Computed values

Task: estimate the r2SCAN result for Ag3SO4 in P-3m1, no. 164.
Answer: calculated min. direct gap 2.59 eV

Q: What does HSE06 give for ordered ZnSn0.5Si0.5N2 in I-4, no. 82?
A: The calculated band-gap energy is 2.80 eV.